Computed values

Q: What does PBEsol ΔSCF on r2SCAN+rVV10 geometries give for an N atom (in C2H8NSi; bonded to 2 C and Si, and to Si of the surface) of reacted SiH3(NMe2) (split into C2H8NSi (on Co and Si) and H (on Co and Si)) on clean CoSi2(111) with the surface stacking sequence Si/Co/Si (adsorbate coverage of 0.91 per nm²) (remark: not checked against measurements; other products may be lower)?
A: The core-level N 1s binding-energy shift (relative to N bonded to 2 C and Si in gaseous SiH3(NMe2), after adding the adsorbate-free surface's work function) is 0.18 eV.

Q: What does HSE06 ΔSCF give for an N atom (bonded to 3 Si at 1.71 to 1.79 Å; 3.1 Å from the defect's centre; 3.9 Å into the amorphous Si3N4 from the interface) at an N vacancy (charge +1; 5.8 Å into the amorphous Si3N4 from the interface) in a stack of SiO2 film on Si3N4 (remark: atoms' shifts narrowly missed their lab check; one small model of the interface; atoms move off their sites; not converged with the cell's size)?
A: The N 1s BE shift vs. the same atom without the defect is -0.07 eV.

Task: estimate the r2SCAN ΔSCF on r2SCAN+rVV10 geometries result for an N atom (bonded to 2 C and Hf, and to Si of the surface) of intact adsorbed Hf(NEtMe)4 on dried a-SiO2 slab with a free OH coverage of 1.4 nm⁻² and strained Si exposed at the surface (adsorbate coverage of 0.69 per nm²) (remark: not checked against measurements; one small patch, and a learned potential made the glass; the surface is metastable, as it has a lower form; at best metastable, as a reacted form is lower).
Answer: N 1s binding energy shift vs. N bound to 2 C and Hf in gaseous TEMAH 2.03 eV, initial-state N 1s binding energy shift with respect to N bound to 2 C and Hf in gaseous TEMAH 2.60 eV and N 1s core-level shift (final-state part only) vs. N bonded to 2 C and Hf in gas-phase tetrakis(ethylmethylamino)hafnium -0.57 eV

Q: What does PBEsol ΔSCF on r2SCAN geometries give for the Bi_Si–N_i complex in Si (silicon) (charge 0, atom: N with 3 Si at 1.72 to 1.77 Å, part of the defect) (remark: such values missed their lab check; one k-point can split like atoms by about 0.3 eV)?
A: The N 1s binding energy minus that of nitrogen substituting for silicon in charge state -1 is -0.37 eV.

Task: estimate the r2SCAN ΔSCF on r2SCAN+rVV10 geometries result for an N atom (bonded to 2 H and N, and to Hf of the surface) of intact adsorbed N2H4 on pristine (-111) facet of m-HfO2 (adsorbate coverage of 0.76 per nm²) (remark: not checked against measurements).
Answer: ΔBE(N 1s) vs. N bonded to 2 H and N in N2H4(g) 1.13 eV, N 1s BE shift due to initial-state effects (ref. N bound to 2 H and N in N2H4 vapour) 3.02 eV and ΔBE_final-state(N 1s) vs. N bonded to 2 H and N in N2H4(g) -1.89 eV

Task: estimate the PBEsol ΔSCF on HSE06 geometries result for an N atom (bonded to 1 H at 1.03 Å, 2 Si at 1.84 to 2.10 Å and 1 Ga at 2.03 Å; 3.4 Å from the defect's centre; 1.4 Å into the amorphous Si3N4 from the interface at the Ga face (0001) of GaN) at a Ga dangling bond (backed by three N) (charge -1; 0.5 Å into the GaN from the interface at the Ga face (0001) of GaN) in a stack of Si3N4/GaN stack with interfaces on the polar GaN faces (remark: atoms' shifts narrowly missed their lab check; one small model of the interface; the defect has rebonded away from its first site; includes this model's interface dipole).
Answer: shift in the nitrogen 1s core-electron binding energy from its mean inside the pristine GaN 0.47 eV, N 1s ΔBE (initial-state part, ref. mean BE inside GaN without the defect) 0.06 eV and N 1s final-state shift vs. the average peak position in the interior of the pristine GaN 0.41 eV

Q: What does PBEsol ΔSCF on HSE06 geometries give for an N atom (bonded to 2 Si at 1.64 to 1.65 Å with an angle of 137°; 3.0 Å from the defect's centre; 3.7 Å into the amorphous Si3N4 from the interface at the N face (000-1) of Al0.25Ga0.75N) at an N vacancy (charge -1; 1.8 Å into the amorphous Si3N4 from the interface at the N face (000-1) of Al0.25Ga0.75N) in a stack of Si3N4/Al0.25Ga0.75N stack with interfaces on the polar Al0.25Ga0.75N faces (remark: atoms' shifts narrowly missed their lab check; one small model of the interface; includes this model's interface dipole)?
A: The shift in the nitrogen 1s core-electron binding energy from its mean inside the pristine Al0.25Ga0.75N is -2.07 eV, the N 1s ΔBE (initial-state part, ref. mean BE inside Al0.25Ga0.75N without the defect) is -2.50 eV and the N 1s final-state shift vs. the average peak position in the interior of the pristine Al0.25Ga0.75N is 0.43 eV.

Q: What does RPBE ΔSCF on r2SCAN+rVV10 geometries give for an N atom (bonded to H and 2 C) of intact adsorbed imidazole on Mo(110)-(2×1) with 0.5 ML of O in threefold hollow sites (adsorbate coverage of 0.89 per nm²) (remark: not checked against measurements; at best metastable, as a reacted form is lower)?
A: The core-level N 1s binding-energy shift (relative to N bonded to H and 2 C in gaseous imidazole, after adding the adsorbate-free surface's work function) is -0.54 eV.

Q: What does r2SCAN ΔSCF on r2SCAN+rVV10 geometries give for an N atom (bonded to 2 C and Ti, and to Ir of the surface; one of 2 alike) of intact adsorbed Ti(NMe2)4 on Ir(111), with a quarter layer of O in fcc hollows (2×2) (coverage 0.98 per nm²) (remark: not checked against measurements; partly dissociated, with a bond stretched by over 18%)?
A: The ΔBE(N 1s) relative to N bound to 2 C and Ti in TDMAT vapor, with the surface's pre-adsorption work function φ added is 0.56 eV, the initial-state part of the N 1s shift (relative to N bonded to 2 C and Ti in gaseous Ti(NMe2)4, after adding the adsorbate-free surface's work function) is 2.96 eV and the final-state (screening) part of the N 1s shift (relative to N bonded to 2 C and Ti in gaseous Ti(NMe2)4, after adding the adsorbate-free surface's work function) is -2.40 eV.

Task: estimate the RPBE ΔSCF on r2SCAN+rVV10 geometries result for an N atom (bonded to 2 C, and to 2 W of the surface) of intact adsorbed imidazole on W(110) (clean surface) (adsorbate coverage of 0.88 per nm²) (remark: not checked against measurements).
Answer: core-level N 1s binding-energy shift (relative to N bonded to 2 C in gaseous imidazole, after adding the adsorbate-free surface's work function) -0.93 eV

Task: estimate the r2SCAN ΔSCF on r2SCAN+rVV10 geometries result for an N atom (bonded to 2 C and Zr) of intact adsorbed Zr(NMe2)4 on clean a-InGaZnO4 slab (adsorbate coverage of 0.86 per nm²) (remark: not checked against measurements; one small patch, and a learned potential made the glass; partly dissociated, with a bond stretched by over 18%).
Answer: ΔBE(N 1s) relative to N bound to 2 C and Zr in Zr(NMe2)4(g) 0.83 eV, N 1s core-level shift excluding final-state screening (vs. N coordinated to 2 C and one Zr in Zr(NMe2)4 gas) 1.81 eV and final-state (screening) part of the N 1s shift (relative to N bonded to 2 C and Zr in gaseous Zr(NMe2)4) -0.98 eV

Q: What does PBEsol ΔSCF on r2SCAN+rVV10 geometries give for an N atom (in C9H17N2Zr; bonded to 2 C and Zr; accepting an H bond from N; one of 2 alike) of the adsorbed product of the step N-H* + ZrCp(NMe2)3 → N-Zr(C5H5)(NMe2)2* + HNMe2 on (0001) surface of β-Si3N4 with NH2 and NH coverages of 6.0 and 6.0 nm⁻² (adsorbate coverage of 0.67 per nm²) (remark: not checked against measurements; the product may have lower forms)?
A: The ΔBE(N 1s) relative to N bound to 2 C and Zr in CpZr(NMe2)3 vapor is -1.09 eV.